DFT results

Task: estimate the WC result for Au2CuSb4 [R-3m].
Answer: theoretical band gap 0.00 eV

Task: estimate the DFT-r2SCAN result for Rh$_3$W [P6$_3$/mmc].
Answer: density of states within about 0.2 eV of the Fermi level 0.727 states/eV per atom, shear modulus (Hill average) 149.3 GPa, Young's modulus (Hill average) 386.3 GPa, elastic constant C11 514.6 GPa, elastic constant C12 189.9 GPa and elastic constant C13 211.7 GPa

Task: estimate the DFT-HSE06 result for InB$_3$N$_2$P$_2$ [Pmm2] (+3% biaxial strain in the (010) plane, other dimensions held).
Answer: onset of strong absorption (10 per μm) 1.256 eV, reflectance at 589 nm 32.77 %, refractive index at 589 nm 3.091, extinction coefficient at 589 nm 1.286, refractive index at 193 nm 2.275 and extinction coefficient at 193 nm 0.652

Task: estimate the DFT-r2SCAN result for Al$_5$PAs$_3$Sb [Imm2].
Answer: shear modulus (Hill average) 42.92 GPa, Young's modulus (Hill average) 107.8 GPa, Poisson's ratio (Hill average) 0.256, Vickers hardness (empirical estimate) 6.481 GPa and longitudinal speed of sound in a polycrystal 6.020 km/s

Q: What does DFT-PBEsol give for Zn$_2$PtGe [P6$_3$/mmc]?
A: The energy of formation is -0.27 eV per atom.

Q: What does DFT (LDA) give for Sn$_3$Zn$_4$SiAs$_8$ [C2]?
A: The theoretical band gap is 0.00 eV.

Task: estimate the DFT-r2SCAN result for Pd$_3$PtP [C2/m] (-1% biaxial strain in the (001) plane).
Answer: lattice constant a 7.728 Å, lattice constant b 7.790 Å, lattice constant c 5.339 Å, density 12.09 g/cm³, mean distance to the nearest neighbour 2.380 Å and shortest distance from Pt to its first shell of neighbours 2.381 Å

Q: What does DFT-r2SCAN give for Ni$_4$Sc$_2$SiGeC$_2$ [Amm2]?
A: The density is 5.994 g/cm³, the mean distance to the nearest neighbour is 2.020 Å, the lattice constant a is 6.574 Å, the lattice constant b is 3.425 Å, the lattice constant c is 11.06 Å and the mean distance from the Ni site to its first shell of neighbours is 1.810 Å.